Computed values

* Y3AuSn3 [C2/m, No. 12]: r2SCAN mean Bader charge (Y) 1.58 e, mean Bader charge (Au) -1.43 e, mean Bader charge (Sn) -1.11 e
* LaPd2PtP [P4/nmm, No. 129]: r2SCAN mean Bader charge (La) 1.72 e, mean Bader charge (Pd) -0.25 e, mean Bader charge (Pt) -0.88 e, mean Bader charge (P) -0.34 e
* RhPdAuSn [F-43m, No. 216]: r2SCAN mean Bader charge (Rh) -0.30 e, mean Bader charge (Pd) -0.23 e, mean Bader charge (Au) -0.29 e, mean Bader charge (Sn) 0.83 e
* SrCaAg2Cl6 [R3, No. 146]: r²SCAN+rVV10 mean Bader charge (Ag) 0.61 e, mean Bader charge (Sr) 1.64 e, mean Bader charge (Ca) 1.61 e, mean Bader charge (Cl) -0.74 e
* SrCoIrGe2 [I-4m2, No. 119]: r2SCAN mean Bader charge (Sr) 1.39 e, mean Bader charge (Co) -0.04 e, mean Bader charge (Ir) -1.03 e, mean Bader charge (Ge) -0.16 e
* Rb4EuBr6 [R-3c, No. 167]: r²SCAN+rVV10 mean Bader charge (Rb) 0.85 e, mean Bader charge (Eu) 1.49 e, mean Bader charge (Br) -0.81 e
* SrPd4Si2 [P42/mnm, No. 136]: r2SCAN mean Bader charge (Sr) 1.37 e, mean Bader charge (Pd) -0.53 e, mean Bader charge (Si) 0.37 e
* Cs2TiS3 [Cmcm]: r²SCAN+rVV10 mean Bader charge (Cs) 0.81 e, mean Bader charge (Ti) 1.83 e, mean Bader charge (S) -1.15 e
* Sr3IrO6 [P21/c, No. 14]: r2SCAN mean Bader charge (Sr) 1.61 e, mean Bader charge (Ir) 2.30 e, mean Bader charge (O) -1.19 e
* RaBe2P2 [I4/mmm]: r2SCAN mean Bader charge (Ra) 1.40 e, mean Bader charge (Be) 1.61 e, mean Bader charge (P) -2.31 e
* KTlSiTe2Se [C2/m, No. 12]: r²SCAN+rVV10 mean Bader charge (K) 0.83 e, mean Bader charge (Tl) 0.50 e, mean Bader charge (Si) 1.30 e, mean Bader charge (Te) -0.73 e, mean Bader charge (Se) -1.18 e
* Sc2ZrAu4Zn2 [Amm2, No. 38]: r2SCAN mean Bader charge (Sc) 1.67 e, mean Bader charge (Zr) 1.73 e, mean Bader charge (Au) -1.32 e, mean Bader charge (Zn) 0.10 e
* Mg2Ir2Al3 [C2/m]: r2SCAN mean Bader charge (Mg) 1.59 e, mean Bader charge (Ir) -4.06 e, mean Bader charge (Al) 1.64 e
* Y2Rh3IrSi4 [P-4m2, No. 115]: r2SCAN mean Bader charge (Y) 1.80 e, mean Bader charge (Rh) -1.46 e, mean Bader charge (Ir) -1.70 e, mean Bader charge (Si) 0.62 e
* MgNi3In2 [Cmmm, No. 65]: r2SCAN mean Bader charge (Mg) 1.58 e, mean Bader charge (Ni) -0.66 e, mean Bader charge (In) 0.21 e
* CrPt2Cu [P4/mmm, No. 123]: r2SCAN mean Bader charge (Cr) 1.09 e, mean Bader charge (Pt) -0.69 e, mean Bader charge (Cu) 0.29 e
* AgBSe2 [P-1, No. 2]: r²SCAN+rVV10 mean Bader charge (Ag) 0.29 e, mean Bader charge (B) 0.84 e, mean Bader charge (Se) -0.56 e
* Ti2VSbN [Cmcm, No. 63]: r2SCAN mean Bader charge (Ti) 1.28 e, mean Bader charge (V) 0.73 e, mean Bader charge (Sb) -1.37 e, mean Bader charge (N) -1.92 e
* Sr3Fe2TiO9 [P-3m1, No. 164]: r²SCAN+U mean Bader charge (Sr) 1.63 e, mean Bader charge (Fe) 1.97 e, mean Bader charge (Ti) 2.35 e, mean Bader charge (O) -1.24 e
* Sr2Pt4SnBi3 [P-4m2]: r²SCAN+rVV10 mean Bader charge (Sr) 1.45 e, mean Bader charge (Pt) -1.09 e, mean Bader charge (Sn) 0.45 e, mean Bader charge (Bi) 0.34 e
* NaBa4Mn2O9 [P321, No. 150]: r²SCAN+U mean Bader charge (Na) 0.86 e, mean Bader charge (Ba) 1.57 e, mean Bader charge (Mn) 1.96 e, mean Bader charge (O) -1.23 e
* RhZnAl3 [P21/c, No. 14]: r2SCAN mean Bader charge (Rh) -3.17 e, mean Bader charge (Zn) -0.78 e, mean Bader charge (Al) 1.32 e
* SrCaBiSbO6 [P222, No. 16]: r2SCAN mean Bader charge (Sr) 1.65 e, mean Bader charge (Ca) 1.63 e, mean Bader charge (Bi) 1.97 e, mean Bader charge (Sb) 3.03 e, mean Bader charge (O) -1.38 e
* Ba2MgIn3 [Cm, No. 8]: r2SCAN mean Bader charge (Ba) 1.15 e, mean Bader charge (Mg) 1.09 e, mean Bader charge (In) -1.13 e
* W4Pt5Cu [P4/mmm, No. 123]: r2SCAN mean Bader charge (W) 0.88 e, mean Bader charge (Pt) -0.76 e, mean Bader charge (Cu) 0.29 e
* YPt4Zn2Al [R-3m, No. 166]: r2SCAN mean Bader charge (Y) 1.86 e, mean Bader charge (Pt) -1.28 e, mean Bader charge (Zn) 0.53 e, mean Bader charge (Al) 2.21 e
* Rb2PuS3 [C2/m, No. 12]: r²SCAN+rVV10 mean Bader charge (Rb) 0.80 e, mean Bader charge (Pu) 1.98 e, mean Bader charge (S) -1.19 e
* MgZrPd2Ga2 [P-3m1]: r2SCAN mean Bader charge (Mg) 1.60 e, mean Bader charge (Zr) 1.54 e, mean Bader charge (Pd) -1.34 e, mean Bader charge (Ga) -0.24 e
* CsRuInH6 [P312, No. 149]: r2SCAN mean Bader charge (Cs) 0.83 e, mean Bader charge (Ru) 0.20 e, mean Bader charge (In) 1.15 e, mean Bader charge (H) -0.36 e
* ScHf2Co3 [P-3m1, No. 164]: r2SCAN mean Bader charge (Sc) 1.49 e, mean Bader charge (Hf) 1.35 e, mean Bader charge (Co) -1.39 e
* Ho2Co3Ge5 [C2/c, No. 15]: r2SCAN mean Bader charge (Ho) 1.61 e, mean Bader charge (Co) -0.40 e, mean Bader charge (Ge) -0.41 e
* MnNi14As [P4/mmm, No. 123]: r2SCAN mean Bader charge (Mn) 0.68 e, mean Bader charge (Ni) -0.03 e, mean Bader charge (As) -0.19 e